Crystal; Case; Theory; Remark; Result
surface reaction CH₃OH(ads) + Cl(ads) → CH₃O(ads) + HCl(ads) on Ru(0001) bearing 5.9 preadsorbed Cl per nm²; A = 1.02 nm²; r²SCAN+rVV10//rev-vdW-DF2; not checked against measurements; reaction energy relative to isolated adsorbed species, without coadsorbate interactions 1.08 eV
amorphous indium-zinc oxide (1:2 In:Zn); "O atom (bonded to 1 In and 3 Zn; 2.77 Å from the defect) at interstitial H (charge -1; as H on metal; nearest metals In at 1.9 Å, In at 2.0 Å, Zn at 2.8 Å, In at 2.9 Å and Zn at 3.1 Å)"; LAK on r²SCAN geometries; "such values missed their lab check; a learned potential made the glass; usually not the lowest form at this charge"; oxygen-17 quadrupolar coupling C_Q -1.97 MHz
amorphous gallium-zinc oxide (1:5 Ga:Zn); O atom (bonded to 4 Zn at 1.97 to 2.09 Å), melt-quench model no. 3, without defects; DFT (r2SCAN); "such values missed their lab check; a learned potential made the glass"; "oxygen-17 quadrupolar coupling C_Q 2.37 MHz; electric-field-gradient (EFG) asymmetry η 0.85"
reaction Rh(Me-amd)(CO)2* → Rh(CO)2* + Me-amd* on Rh(111) precovered with 10.2 O per nm²; 1.57 nm² cell, Me-amd: N,N'-dimethylacetamidinate; harmonic transition-state theory on r²SCAN+rVV10//rev-vdW-DF2; "the same calculation in rev-vdW-DF2 missed its lab check on clean surfaces' barriers; DFT didn't follow the whole path; the slab's lower magnetic state isn't used; may be too fast, as any rise to the separated fragments isn't counted"; "base-10 logarithm of the forward reaction rate constant in s⁻¹ at 200 °C 1.5; base-10 logarithm of the forward reaction rate constant in s⁻¹ at 300 °C 3.5; base-10 logarithm of the forward reaction rate constant in s⁻¹ at 400 °C 4.9; common logarithm of the reaction probability per surface collision from the gas phase at 300 °C, layer blocking not included 0.0"
gaseous BCpMe; name: (cyclopentadienyl)(methyl)boron; ωB97M-V//ωB97X-D3(BJ); not checked against measurements; adiabatic EA 1.11 eV
amorphous gallium-zinc oxide (5:1 Ga:Zn); random atom, no defects; r²SCAN ΔSCF; "not checked against measurements; a learned potential made the glass"; "Ga 2p core-level shift (CLS) averaged over 16 sites and referenced to the mean Ga binding energy in the defect-free film -0.07 eV; lowest Ga 2p core-level shift among 16 sites, relative to the mean Ga 2p binding energy of the defect-free film -0.41 eV; Ga 2p chemical shift with respect to the average Ga 2p binding energy in the defect-free film, highest of 16 sites 0.42 eV; Ga 2p ΔBE spread (1σ over 16 sites) 0.24 eV; mean Ga 2p core-level binding-energy shift over the 6 sites bonded to 4 O (relative to the Ga mean in the defect-free film) 0.00 eV; mean Ga 2p core-level binding-energy shift over the 10 sites bonded to 5 O (relative to the Ga mean in the defect-free film) -0.11 eV"
uncovered, distorted (100) face of TaN in its cubic phase; "surface Ta atom (bonded to 5 N, and to Cl of the adsorbate; 0.6 Å below the adsorbate-free surface's top heavy atom; one of 3 alike) beside intact adsorbed SiHCl3, θ = 0.65 nm⁻²"; r²SCAN on r²SCAN+rVV10 geometries; "the thin slab distorts; the surface is metastable, as it has a lower form; partly dissociated, with a bond stretched by over 18%; at best metastable, as a reacted form is lower"; "Q_Bader of Ta (ground state) 1.91 e; Bader atomic charge q(Ta) in the core-hole final state, hole charge counted 1.42 e; range of initial-state Ta 4f7/2 core-level shifts among like atoms (max − min) 0.21 eV"
monolayer GaSe-type AlS on a polar α-In₂Se₃-type Ga₂S₃ monolayer; 1×1 on 1×1 supercell, polar layer strained to match, its dipole pointing toward the GaSe-type AlS on its fourfold side; rev-vdW-DF2 with spin-orbit coupling; not checked against measurements; computed band gap 1.09 eV
a-In–Ga–Zn–O with cation ratio In:Ga:Zn = 3:2:1; "In atom (bonded to 5 O and 1 H; to 5 O without the defect; 1.85 Å from the defect) at an O vacancy holding two H (charge 0; as two H on metals; the missing O was bonded to 2 In, 1 Ga and 1 Zn; nearest metals Zn at 1.7 Å, Ga at 2.0 Å, In at 2.8 Å, In at 2.8 Å and In at 3.2 Å)"; DFT (r2SCAN); "such values missed their lab check, which had only other elements; a learned potential made the glass; includes a lasting rearrangement of the glass"; "indium-115 quadrupolar coupling C_Q -213 MHz; electric-field-gradient (EFG) asymmetry η 0.60"
Si(100)-(2×1), with one H on each dimer atom, then modified (added HF: 1.7 per nm²); recoil ejection of H from the surface, kick along the outward normal to the H atom, which has 1 H-Si bond to the surface and is outermost, 1.18 nm² cell at 0 K; r²SCAN molecular dynamics; not checked against measurements; "residual outward Ek of escaped H (est., E_recoil = 3.699 eV) 0.09 eV; residual outward Ek of escaped H (est., E_recoil = 5.208 eV) 1.65 eV"
a shorted capacitor of wurtzite Ga0.67Sc0.33N (0001) between N-ended HfN(111) electrodes; 8 cation planes thick, ordered alloy with zigzag chains of the rarer cation, rock-salt HfN strained to fit the film, abrupt single-domain model, planes counted from the interface that the polarization points away from; r²SCAN+rVV10; "not checked against measurements; an electrode reconstructed"; "out-of-plane polar cation–anion displacement in cation layer 7 0.53 Å; out-of-plane polar cation–anion displacement in cation layer 8 0.53 Å"
V_O + H near the interface of o-Hf₀.₅Zr₀.₅O₂(100) on amorphous Al₂O₃; 0.0 Å deep in a-Al₂O₃, measured from interface 1; hybrid DFT (HSE06); "one site in one model; the passivant doesn't stay bonded at the defect; its depth differs with its charge; this method missed its lab check"; a_iso (177Hf, atom with the most spin, q = +2) 217.2 MHz